Calculated properties

1. a shorted capacitor of tetragonal (P4mm) PbTiO3 (001) between Co-ended CoAl(001) electrodes, 17 cation planes thick, ending in TiO2, CsCl-type CoAl strained to fit the film, abrupt single-domain model, at the interface that the polarization points away from: r²SCAN+rVV10 (remark: not checked against measurements) surface density of contacts between the film's O and the electrode's Co 13.3 per nm², minimum O(film)–Co(electrode) interatomic distance d_min 1.85 Å, mean interfacial bond length between film O and electrode Co 1.85 Å, surface density of contacts between the film's Ti and the electrode's Co 26.6 per nm², minimum Ti(film)–Co(electrode) interatomic distance d_min 2.88 Å, mean interfacial bond length between film Ti and electrode Co 2.88 Å